First-principles data

Compound  Space group  Method  Remark  Energy of mixing from Cs3Sb and Cs3Bi in the Fm-3m structure [meV/atom]
Cs12BiSb3  Pm-3m, no. 221  LAK  doubtful: the cell and its end members may not have kept one structure  0.813